Calculated properties

* Fe2O5 in C2/m: hybrid DFT (HSE06) (remark: not the ground state; doubtful) formation enthalpy -0.6 eV per atom
* V4N2PAs in P-6m2: MACE-MPA-0 (machine-learned potential) formation enthalpy -0.9 eV per atom
* Na2AuAs in Cmcm: DFT (r2SCAN) formation enthalpy -0.6 eV per atom
* Mg3CuZn2 in P4/mmm: PET-MAD-S 1.6 (machine-learned potential) (remark: doubtful: it relaxed to a cell whose proportions differ from the given one's by over 8%) formation enthalpy -0.1 eV per atom
* TlAlPAs in R3m: PET-OMAD-S (machine-learned potential) formation enthalpy -0.1 eV per atom
* LuAuO2 in R-3m: hybrid DFT (HSE06) formation enthalpy -2.3 eV per atom
* chalcopyrite ZnSiN2: hybrid DFT (HSE06) formation enthalpy -0.9 eV per atom
* LuSc2S3 in P-3m1: hybrid DFT (HSE06) formation enthalpy -2.0 eV per atom
* Ba2In6BiSb in Amm2: hybrid DFT (HSE06) formation enthalpy -0.4 eV per atom
* Ag5Mg in R32: r2SCAN+D3(BJ) formation enthalpy -0.1 eV per atom
* ordered Cd0.125Hg0.5Zn0.375Se in R3m: PET-OMat-S (machine-learned potential) formation enthalpy -0.4 eV per atom
* ScZrInGa in P4mm: DFT (PBEsol) formation enthalpy -0.5 eV per atom
* V2W3CN4 in P3m1: WC (remark: doubtful: it includes the strain energy of another functional's geometry) formation enthalpy -0.7 eV per atom
* RbMoSO6 in P312: hybrid DFT (HSE06) (remark: doubtful: it includes the strain energy of another functional's geometry) formation enthalpy -1.4 eV per atom
* Cs2BiOF5 in I4mm: SevenNet-0 (machine-learned potential) formation enthalpy -2.2 eV per atom
* IrAuIn2 in Pmmm: hybrid DFT (HSE06) (remark: doubtful: it includes the strain energy of another functional's geometry) formation enthalpy -0.1 eV per atom
* AuAlSe2 in R-3m: hybrid DFT (HSE06) formation enthalpy -0.7 eV per atom
* TiIrCu in I4mm: hybrid DFT (HSE06) (remark: doubtful: it includes the strain energy of another functional's geometry) formation enthalpy -0.6 eV per atom
* Cu2HfAs2 in P-3m1: DFT (PBEsol) formation enthalpy -0.4 eV per atom
* MgIn2SnO6 in P-3m1: SOGGA11 (remark: doubtful: it includes the strain energy of another functional's geometry) formation enthalpy -1.2 eV per atom
* PbSiC3 in R-3m: r2SCAN+rVV10 formation enthalpy 1.0 eV per atom
* Sc2TaNbSe8 in C2: PET-OMAD-S (machine-learned potential) formation enthalpy -1.0 eV per atom
* ZrW in Fd-3m: DFT-LDA formation enthalpy 0.1 eV per atom
* Al4ZrTiO10 in Amm2: BEEF-vdW formation enthalpy -3.1 eV per atom
* Ca4BiSe2I in I4/mmm: DFT (PBEsol) formation enthalpy -1.6 eV per atom
* SrZn2P2 in I4/mmm: DFT (PBEsol) formation enthalpy -0.6 eV per atom
* CaSnO3 in Imma: hybrid DFT (HSE06) (remark: doubtful: it includes the strain energy of another functional's geometry) formation enthalpy -2.3 eV per atom
* CuHg2AlS4 in I-42m: hybrid DFT (HSE06) formation enthalpy -0.6 eV per atom
* ordered AlTa0.5Nb0.5O4 in Imm2: hybrid DFT (HSE06) formation enthalpy -2.9 eV per atom
* ZnZr2N in R-3m: LAK (remark: doubtful: it includes the strain energy of another functional's geometry) formation enthalpy -1.0 eV per atom
* AcCuTeO6 in P312: hybrid DFT (HSE06) formation enthalpy -1.6 eV per atom
* Ti2NbB2 in P4/mbm: r2SCAN+SOC formation enthalpy -0.6 eV per atom